Calculated properties

compound & symmetry & system & measured & theory & remark & result \\
\hline
cubic LaRuZn4 & F-43m & - & - & DFT-HSE06 & - & volume per atom 17 Å3/atom \\
tetragonal MgPtPd2 & P4/mmm & - & - & DFT (LDA) & - & average DOS within approximately ±0.2 eV of the Fermi level 1.012 states/eV per atom; Fermi-surface average of vF 3.669 10⁵ m/s \\
BAl2N2As & P3m1 & - & - & vdW-DF2 & - & E_onset (α = 10 μm⁻¹) 3.418 eV; 589 nm reflectivity 21.74 %; 589 nm refractive index 2.747; extinction coefficient k at 589 nm 0.017; 193 nm refractive index 2.596; extinction coefficient k at 193 nm 1.652 \\
half-Heusler NiMnSb & F-43m & +0.75% biaxial strain in the (001) plane & unstrained NiMnSb (C1b, F-43m): saturation moment per atom = 1.28 μB & WC & - & net spin moment 1.3 μB per atom \\
rhombohedral Fe3N8 & R-3m & 120-degree spin ordering & - & DFT-PBEsol & - & maximum site-projected spin moment 0.897 μB; energy relative to the FM-initialized state 57.68 meV per Fe atom; average DOS within approximately ±0.4 eV of the Fermi level 0.783 states/eV per atom \\
triclinic C18H4Cl4P4S4 & P-1 & - & - & HSE06+D3 & doubtful: the cells may differ in a second way, such as a distortion that only some of them made, so their differences needn't come from the stated change & calculated Eg^dir 1.589 eV \\
orthorhombic Ta3W & Immm & - & - & PET-OMat-S (machine-learned potential) & - & incompressibility 206 GPa \\
monoclinic Fe2Ir4Pt3 & C2/m & - & - & DFT-PBEsol & not the ground state & average nearest-neighbor distance at the 12-coordinate Pt site 2.701 angstrom \\
tetragonal Ta4Ru2NiPdSn4 & I-4 & - & - & DFT-HSE06 & - & E_f -0.4 eV atom⁻¹ \\
hexagonal LaAuGa & P6_3/mmc & - & - & DFT-PBEsol & without LO-TO splitting & ω_max(Γ) 180 cm^-1 \\
TiTaIrNi5 & Pmm2 & - & - & HSE12 & - & calculated Eg 0.0 eV \\
cubic Be4FeSi & F-43m & - & - & PET-OMat-S (machine-learned potential) & - & E_f -0.3 eV atom⁻¹ \\
Pb2MnNSb & P4/mmm & on the lattice of Pb2CaNSb & - & vdW-DF-C09 & - & net spin moment 1.0 μB per atom \\
AgCu2PTe4 & I-42m & - & - & WC & - & c44 25.47 GPa; Poisson's ratio (Hill) 0.364; aggregate compressional wave velocity VP 3.752 km s⁻¹; isotropic aggregate VS 1.736 km s⁻¹; elastic-constant Debye temperature TD 193.8 K \\
monoclinic C10H10I2N2Pd & C2/m & - & - & rVV10 & doubtful: the cell isn't fully relaxed & hole effective mass mh* harmonically averaged over directions 2.050 m_0 \\
cubic SnTiCl6 & Fm-3m & - & - & SevenNet-0 (machine-learned potential) & - & minimum optical phonon frequency ω_min at the Γ point (imaginary modes negative) -86.61 cm^-1 \\